ordered Mg0.25Zn0.75Se in I-42m, substitutional nitrogen impurity at the selenium site (N_Se) / r2SCAN with HSE06 band edges (remark: further charges may be stable) / unpaired electrons (charge 0) 1 / unpaired electrons (charge -1) 0.00
rock-salt strontium oxide, substitutional iron impurity at the strontium site (Fe_Sr) / r2SCAN with HSE06 band edges / unpaired electrons (charge +3) 3 / unpaired electrons (charge +2) 4 / unpaired electrons (charge +1) 5 / unpaired electrons (charge 0) 4 / unpaired electrons (charge -1) 3
As2BK3 in C2/c, vacant boron site (Va_B) / r2SCAN+rVV10 with HSE06 band edges / unpaired electrons (charge +1) 2 / unpaired electrons (charge 0) 1 / unpaired electrons (charge -1) 0.00
ε-molybdenum trioxide, interstitial lithium (Li_i) / r2SCAN+rVV10 with HSE06 band edges (remark: further charges may be stable) / unpaired electrons (charge +1) 0.00 / unpaired electrons (charge 0) 1
Li8Nb2O9 in P-1, niobium antisite on the lithium site (Nb_Li), 2i Wyckoff site with reduced coordinates (0.29, 0.63, 0.05) / r2SCAN with HSE06 band edges / unpaired electrons (charge -2) 0.00
brannerite-type magnesium metavanadate, vacant oxygen site (Va_O), 4i Wyckoff site with reduced coordinates (0.35, 0, 0.89) / r2SCAN with HSE06 band edges (remark: further charges may be stable) / unpaired electrons (charge +2) 0.00 / unpaired electrons (charge +1) 1
ordered Cd0.5Zn0.5Se in P3m1, vacant cadmium site (Va_Cd) / r2SCAN+rVV10 with HSE06 band edges (remark: further charges may be stable) / unpaired electrons (charge +2) 0.00 / unpaired electrons (charge -1) 1 / unpaired electrons (charge -2) 0.00
SrYF5 in C2/c, Mg on Y's site / r2SCAN with HSE06 band edges (remark: further charges may be stable) / unpaired electrons (charge 0) 1 / unpaired electrons (charge -1) 0.00
LaSb3Te6 in P21/m, Te on Sb's site, site 2e at 0.95 0.25 0.69 / r2SCAN+rVV10 with HSE06 band edges / unpaired electrons (charge +1) 0.00 / unpaired electrons (charge 0) 1 / unpaired electrons (charge -1) 0.00
PtSi3As2 in P1, Si vacancy, site 1a at 0.19 0.75 0.84 / r2SCAN with HSE06 band edges (remark: further charges may be stable) / unpaired electrons (charge 0) 0.00 / unpaired electrons (charge -1) 1 / unpaired electrons (charge -2) 0.00
SrAl2Se4 in Cccm, Si on Al's site / r2SCAN+rVV10 with HSE06 band edges (remark: further charges may be stable) / unpaired electrons (charge +1) 0.00 / unpaired electrons (charge 0) 1 / unpaired electrons (charge -1) 0.00 / unpaired electrons (charge -3) 0.00
B2BaHfO6 in R-3c, substitutional silicon impurity at the boron site (Si_B) / r2SCAN with HSE06 band edges / unpaired electrons (charge +1) 0.00 / unpaired electrons (charge 0) 1 / unpaired electrons (charge -1) 0.00
N6OP4 in Pnnm, native oxygen interstitial (O_i) / r2SCAN with HSE06 band edges / unpaired electrons (charge +1) 1 / unpaired electrons (charge 0) 0.00 / unpaired electrons (charge -2) 0.00
Li8N2Te in I4_1md, nitrogen antisite on the tellurium site (N_Te) / r2SCAN with HSE06 band edges / unpaired electrons (charge +1) 2 / unpaired electrons (charge 0) 1 / unpaired electrons (charge -1) 0.00
LuBiO3 in C2/c, Cl on O's site, site 8f at 0.17 0.46 0.37 / r2SCAN with HSE06 band edges / unpaired electrons (charge +1) 0.00 / unpaired electrons (charge 0) 1 / unpaired electrons (charge -1) 0.00
Zr2WO4(PO4)2 in Pbcn, interstitial O / r2SCAN with HSE06 band edges / unpaired electrons (charge +1) 1 / unpaired electrons (charge 0) 0.00 / unpaired electrons (charge -1) 1 / unpaired electrons (charge -2) 0.00
ilmenite-type LiNbO3 in R-3, interstitial Li / r2SCAN with HSE06 band edges (remark: further charges may be stable) / unpaired electrons (charge +1) 0.00 / unpaired electrons (charge 0) 1
α-SrSiO3 in C2/c, interstitial Sr / r2SCAN with HSE06 band edges (remark: further charges may be stable) / unpaired electrons (charge +2) 0.00 / unpaired electrons (charge +1) 1
Mg2P2Se6 in R-3, substitutional iodine impurity at the selenium site (I_Se) / r2SCAN+rVV10 with HSE06 band edges / unpaired electrons (charge +1) 0.00 / unpaired electrons (charge 0) 1 / unpaired electrons (charge -1) 0.00
Al3NO3 in R-3m, nitrogen antisite on the oxygen site (N_O) / r2SCAN with HSE06 band edges / unpaired electrons (charge +2) 1 / unpaired electrons (charge +1) 0.00 / unpaired electrons (charge 0) 1 / unpaired electrons (charge -1) 0.00
Ag2Al2TeS3 in C2, Te on Al's site / r2SCAN with HSE06 band edges / unpaired electrons (charge +1) 0.00 / unpaired electrons (charge 0) 1 / unpaired electrons (charge -1) 0.00 / unpaired electrons (charge -2) 1
Ga2InN3 in Cmc2_1, substitutional europium impurity at the indium site (Eu_In) / r2SCAN with HSE06 band edges / unpaired electrons (charge 0) 6
barium pentatitanate (BaTi5O11) in P2_1/c, native titanium interstitial (Ti_i) / r2SCAN with HSE06 band edges (remark: further charges may be stable) / unpaired electrons (charge +4) 0.00 / unpaired electrons (charge +3) 1 / unpaired electrons (charge +1) 1 / unpaired electrons (charge 0) 0.00
MgGeAs2 in I-42d, Mg vacancy / r2SCAN with HSE06 band edges / unpaired electrons (charge +2) 0.00 / unpaired electrons (charge +1) 1 / unpaired electrons (charge 0) 0.00 / unpaired electrons (charge -1) 1 / unpaired electrons (charge -2) 0.00